Compound	Symmetry	Functional	Result
Sr2Cu2CoO2Se2	I4/mmm	r²SCAN	Sr-site Vzz 1.18 ×10²¹ V/m²; quadrupole asymmetry parameter for strontium 0.00; modulus of the strontium nuclear quadrupole coupling e²Qq/h 8.71 MHz; highest-frequency Sr NQR line 1.45 MHz; Cu-site Vzz -0.163 ×10²¹ V/m²; quadrupole asymmetry parameter for copper 0.07
NbCo3B2	P6/mmm	r²SCAN	Re(ε) at 633 nm -3.2; optical dielectric constant (imaginary part, 633 nm) 23
YScHf2P4	P2/m	r²SCAN	V/N 19.2 Å³/atom
Fe2HfSnO6	P1	r2SCAN+U	effective mass mn* for electrons 24° away from [1−11] 0.38 m_0; electron effective mass at 11° from the b axis 0.39 m_0; electron mass 18° off the ab-plane normal 0.45 m_0
C22H14Br2F4N6O2Zn	C2	r2SCAN+rVV10	calculated minimum vertical gap between the valence and conduction bands 2.52 eV
TiTaB	Cmcm	r²SCAN	formation enthalpy -0.54 eV per atom
vacancy-ordered double perovskite Rb2SnBr6	Fm-3m	r2SCAN+rVV10	energy separation between the two highest valence bands 0.00 eV
C22H28Br2N4O2PdS2	P-1	r2SCAN+rVV10	number of 4p electrons per bromine atom in filled states 5.5; centre of gravity of the occupied Br 4p states with respect to the top of the valence band -1.52 eV
EuCu4Al8	I4/mmm	r²SCAN	plasma frequency 3.77 eV; √⟨v_F²⟩ 5.90 ×10⁵ m/s; figure of merit ρ0λ 22.1 ×10⁻¹⁶ Ω m²; lowest plasma frequency ωp 3.54 eV; Drude plasma energy (maximum over directions) 4.18 eV; ρλ along the most favorable axis 17.8 ×10⁻¹⁶ Ω m²
La3ZnSi3	Imm2	r²SCAN	product of resistivity and electron mean free path along the least favourable axis 288 ×10⁻¹⁶ Ω m²
La5AuSe8	I-4	r2SCAN+rVV10 shifted to the HSE06 gap	calculated E_onset − Eg 0.59 eV; optical absorption edge at 10 μm⁻¹ (direct transitions only) 2.30 eV; linear absorption coefficient (direct transitions, 589 nm) 0.00 per μm; ideal solar conversion efficiency of a 0.5 micron thick PV cell without phonon-assisted absorption 13.7 %
Zr4CTe5	C2/m	r2SCAN+rVV10	Re(ε) at 633 nm 9.5; optical dielectric constant (imaginary part, 633 nm) 9.9
Mg3VIr4	P4/mmm	r²SCAN	maximum spin moment within an atomic sphere 0.53 μB
LuIrSn	P-62m	r²SCAN	plasma frequency 3.62 eV; √⟨v_F²⟩ 4.21 ×10⁵ m/s; figure of merit ρ0λ 17.9 ×10⁻¹⁶ Ω m²; lowest plasma frequency ωp 3.01 eV; Drude plasma energy (maximum over directions) 4.61 eV; ρλ along the most favorable axis 10.9 ×10⁻¹⁶ Ω m²
ZnSc6Se5	C2/m	r²SCAN	V/N 20.5 Å³/atom
V6Ge2B	P-62m	r²SCAN	second-order elastic constant C11 328 GPa; second-order elastic constant C12 116 GPa; second-order elastic constant C13 94.4 GPa; second-order elastic constant C33 283 GPa; second-order elastic constant C44 117 GPa